DFT results

Formula	Symmetry	Case	Functional	Remark	Result
hexagonal CuZnAs	P6_3mc	-	vdW-DF-cx	doubtful: it includes the strain energy of another functional's geometry	formation energy 0.01 eV/atom
tetragonal PdAuSb4	P4/mmm	-	r2SCAN	-	formation energy -0.05 eV/atom
Cd2SiGeO6	R3	-	HSE06	-	computed band gap 3.77 eV
monoclinic RuFeP2	P2_1/m	-	PET-OMat-S (machine-learned potential)	-	volume 12.5 Å³/atom
MnNi6Sn	P4/mmm	-	SevenNet-l3i5 (machine-learned potential)	-	lowest optical phonon at the zone centre (negative if imaginary) 100.4 cm⁻¹
trigonal In4NP2Sb	P3m1	P3m1 order with 40% unlike pairs	MACE-MPA-0 (machine-learned potential)	-	volume 25.7 Å³/atom
rhombohedral Nb2Ni3Co	R-3m	-	MACE-MPA-0 (machine-learned potential)	-	volume 13.0 Å³/atom
monoclinic Si2H2Cl4	P2_1/c	at 2 GPa	r2SCAN+D3(BJ)	without LO-TO splitting	highest zone-center phonon frequency 2324 cm-1
orthorhombic Zr4FeN2	Cmcm	spins alternating (001) planes	HSEsol	-	computed band gap 0.00 eV
TaZnAl2	P4/mmm	-	vdW-DF3-opt2	-	bulk modulus 133 GPa
triclinic Co4Pt6Ni2CuAu3	P1	-	HSE06	-	computed band gap 0.00 eV
trigonal TaW4MoAs6	P3m1	-1.6% uniaxial strain along [0001]	r2SCAN	-	volume 17.7 Å³/atom
SrCaMgPAs	Cmc21	+3.6% biaxial strain in the (100) plane, other dimensions held	HSE06	-	computed smallest direct gap 1.913 eV; energy relative to the unstrained cell 19.86 meV/atom; mean in-plane stress, positive in tension 3.256 GPa
orthorhombic TaVGe	Imma	-	r2SCAN+SOC	-	formation energy -0.28 eV/atom
ZrO2	P42/nmc	+0.75% shear strain between [001] and [110]	MS1	doubtful	hole mass (harmonic mean over directions) 1.516 m_e
W5Ni	Cmmm	-	SevenNet-l3i5 (machine-learned potential)	-	lowest optical phonon at the zone centre (negative if imaginary) 47.20 cm⁻¹
rhombohedral In5GaAlN7	R3m	-	HSE03	-	computed smallest direct gap 1.451 eV
monoclinic In2Ga4AsPSb4	Cm	-	PET-OMAD-S (machine-learned potential)	-	volume 28.0 Å³/atom
HfZrTi6N8	Fmmm	+4.5% shear strain between [100] and [010]	LDA (VWN)	-	density of states within about 0.4 eV of the Fermi level 0.408 states/eV per atom
orthorhombic Ba4Ni	Fdd2	+2% biaxial strain in the (001) plane, other dimensions held	WC	-	density of states within about 0.2 eV of the Fermi level 0.756 states/eV per atom
hexagonal KAt	P6_3/mmc	-	PBEsol	-	formation energy -1.37 eV/atom
orthorhombic Ta5CoRu5Pt	Imm2	-	r2SCAN+rVV10	-	computed band gap 0.00 eV
orthorhombic CH3Cl	Cmc2_1	-	HSE06+D3	-	lattice constant a 6.378 Å; lattice constant b 5.076 Å; lattice constant c 7.593 Å; density 1.364 g/cm³; mean distance to the nearest neighbour 1.224 Å; shortest distance from C to its first shell of neighbours 1.086 Å
cubic HfC12	Fm-3m	-	r2SCAN	-	formation energy 2.26 eV/atom